Calculated properties

When In3Bi3Se7S (R3m) (+1.5% biaxial strain in the (11-20) plane) is calculated with r2SCAN meta-GGA, the volume is 30.4 Å³/atom.

We ran r2SCAN meta-GGA on V3Pd2Pt (P4/mmm) and found that its density of states within about 0.2 eV of the Fermi level is 0.793 states/eV per atom.

We ran OFR2 on K4Cd4As2BiSb (I4mm) (remark: doubtful: it includes the strain energy of another functional's geometry) and found that its formation energy is -0.43 eV/atom.

When monoclinic TaPCl (Cm) (+2% equibiaxial strain in (001), other strain components zero) is calculated with MS0, the density of states within about 0.2 eV of the Fermi level is 0.254 states/eV per atom.

When orthorhombic La-Fe-Cu-Al compound LaFeCuAl₅ (Imm2) is calculated with MACE-MPA-0 (machine-learned potential), the formation energy is -0.40 eV/atom.

We ran DFT-LDA on cadmoselite (cadmium selenide) and found that its elastic Debye temperature is 180.4 K. In the lab, it shows a Debye temperature of 181 K.

We ran HSE06 hybrid DFT on orthorhombic Cu₂SnSe₂Te (Imm2) (remark: doubtful) and found that its theoretical smallest direct gap is 0.532 eV.

When monoclinic Mg₈TiSi₃O₁₆ (Pm) is calculated with r2SCAN meta-GGA, the hole mass (harmonic mean over directions) is 2.126 m_e.

We ran r2SCAN meta-GGA on tetragonal Ag-Co compound Ag₈Co (I4/mmm) (remark: not the ground state) and found that its lowest optical phonon at the zone centre (negative if imaginary) is 82.40 cm⁻¹.

When CrB-type YGe (Cmcm) is calculated with optB88-vdW, the density of states within about 0.2 eV of the Fermi level is 0.531 states/eV per atom and the mean Fermi velocity is 4.434 10⁵ m/s.

We ran PBEsol+DMFT on hexagonal Co-Ni compound Co₃Ni (P6₃/mmc) (uniaxially strained by -0.8% along [11̄00]) and found that its theoretical band gap is 0.00 eV.

We ran r2SCAN meta-GGA on Ir2AuCu21 (P2/m) and found that its density is 11.02 g/cm³, its mean distance to the nearest neighbour is 2.513 Å, its lattice constant a is 4.419 Å, its lattice constant b is 10.32 Å, its lattice constant c is 6.335 Å and its β of the conventional cell is 92.19 °.